Computed values

Formula & Case & Method & Remark & Result \\
\hline
reaction Mo((CH3)3CN)2(N(CH3)2)2* → Mo((CH3)3CN)2(N(CH3)2)* + N(CH3)2* on Mo(321) & - & RPBE//rev-vdW-DF2 & - & E$_{a}$ from the adsorbed reactant 0.57 eV; transition-state energy referenced to the vapor-phase reactant -0.18 eV \\
an extra Ru atom in hydrogenated amorphous silicon nitride (SiN:H) with 20% H & charge +1, Fermi level at mid-gap, mean over cells' lowest sites & r2SCAN+rVV10 on r2SCAN geometries & not checked against measurements; the glass is a bond-switching model; the glass settled further in some cells & solution energy relative to bulk Ru 2.82 eV; solution energy relative to an isolated Ru atom -3.85 eV \\
ZrO$_{2}$ in the amorphous state & reaction Zr-O + NH3 → Zr-NH2 + H-O of one molecule with one Zr-O bond, at one 2.05 Å bond picked as typical, with the attacked Zr bonded to 7 O, and the leaving O to 3 Zr at angles of 98° and 140° to the bond & transition-state theory on r2SCAN+rVV10 & not checked against measurements; a learned potential made the glass; other bonds change too; may be several orders of magnitude too high; the search is unsure in glasses with a metal; includes the molecule's move from another atom, where it may react more easily; the attacked bond doesn't fully break; no tunnelling or back reaction & base-10 logarithm of the unimolecular rate constant in s⁻¹ for reaction of the pre-reactive complex at 25 °C -4.0 \\
reduced-density amorphous InGaZnO$_{4}$ (ρ = 5.53 g cm⁻³) & In atom (neighbours O at 2.05, 2.07, 2.18, 2.19 and 2.23 Å; nearest metal In at 3.14 Å; 2.35 Å from the defect) at an O vacancy (charge +2; the missing O was bonded to 3 In; nearest metals In at 2.3 Å, In at 2.4 Å, In at 3.0 Å, Ga at 3.5 Å and In at 3.6 Å) & DFT-r2SCAN & such values missed their lab check, which had only other elements; a learned potential made the glass; includes a lasting rearrangement of the glass; the sign means little, as η is near 1 & C_Q (e²qQ/h) of ¹¹⁵In -159 MHz; asymmetry parameter η of the electric field gradient tensor 0.95 \\
CH$_{2}$C(O)O adsorbate on Ru(10$\bar{1}$1) & - & r2SCAN+rVV10//rev-vdW-DF2 & the same calculation in rev-vdW-DF2 missed its lab check & ΔE$_{form}$ with CH$_{4}$, H$_{2}$O and H$_{2}$ gases as the energy reference 1.40 eV \\
gaseous HfCl2I⁻ & anion of: dichloroiodohafnium & ωB97M-V//ωB97X-D3(BJ) & - & 2S+1 (ground state) 1 \\
gaseous N,N-dimethylpropylamine (NMe2Pr) & C atom (bonded to 2 H and 2 C), isolated molecule & r2SCAN+rVV10 & - & bonded C–H distance 1.09 Å; d_C-C 1.52 Å \\
one Li atom on suspended single-layer 1H-WS$_{2}$ with two adjacent S2 double vacancies, each an empty column & - & RPBE on r2SCAN+rVV10 geometries & the same calculation in r2SCAN+rVV10 missed its lab check; the top is a crossing of two electronic states & E$_{TS}$ (through-sheet penetration, free atom = 0) 0.94 eV; energy change from an adatom on the pristine sheet to the transition state for crossing the sheet 1.89 eV \\
otherwise H-terminated AlN(0001)-(2×2) with N adatoms & reaction Cl* + H* → HCl(g) (recombinative desorption) at an adatom and the nearest rest atom (N-H and Al-Cl), 1.00 nm² cell & rev-vdW-DF2//r2SCAN+rVV10 & not checked against measurements & ΔE to the non-interacting products (reaction energy) 4.66 eV \\
a-In-Ga-O (cation ratio In:Ga = 3:1) & O atom (bonded to 2 In and 1 Ga; to 2 In and 2 Ga without the defect; 2.07 Å from the defect) at an O vacancy (charge +2; the missing O was bonded to 3 In and 1 Ga; nearest metals In at 2.2 Å, Ga at 2.3 Å, In at 2.3 Å, In at 2.8 Å and Ga at 3.1 Å) & LAK on r2SCAN geometries & such values missed their lab check; a learned potential made the glass & ¹⁷O quadrupole coupling constant (C_Q) 5.92 MHz \\
gas-phase dissociative ionization e⁻ + MoO(Me-amd) → Mo(Me-amd) + O⁺ + 2 e⁻ & Me-amd: N,N'-dimethylacetamidinato & CCSD(T)//ωB97X-D3(BJ) & not checked against measurements; a large triples correction & minimum energy thermochemically required for the reaction at 0 K 20.78 eV \\
W native oxide, modeled as a-WO$_{3}$ with 4.1 OH/nm² & tricarbonyl(trimethylenemethane)ruthenium adsorbed on a full inhibitor layer of acetic acid (bound by AcOH + OH* → C2H3O2* + H2O; 3.4 per nm²), 1.46 nm² cell & optB88-vdW//r2SCAN+rVV10 & not checked against measurements; one patch of a glass that a learned potential made & adsorption energy for molecular (undissociated) adsorption, negative if favourable -0.97 eV \\